DFT results

r2SCAN+U run on NbO24P6W3 in P1 finished: computed bandgap = 0.66 eV
HSE06 run on CsP2Se7Y in C2 finished: computed bandgap = 2.14 eV
r²SCAN run on AsC2InTa4 in P-6m2 finished: computed bandgap = 0.00 eV
HSE06 run on MnRaS2 in Cmcm finished: computed bandgap = 2.97 eV